{"compound": "hydroxylated (1̄11) surface of monoclinic ZrO₂ with 4.5 bridging OH groups per nm²", "system": "Br atom (in Br3Zr; bonded to Zr, and to Zr of the surface; accepting an H bond from O) of the adsorbed product of the step O-H* + ZrBr4 → O-ZrBr3* + HBr, at a coverage of 0.75/nm²", "method": "r2SCAN+rVV10", "remark": "the product may have lower forms", "d(Br–Zr) [Å]": 2.64, "bond length between adsorbate Br and surface Zr [Å]": 3.11, "r(H···A) as hydrogen-bond acceptor from O–H [Å]": 2.34, "height above the topmost non-hydrogen atom of the adsorbate-free surface [Å]": 1.7}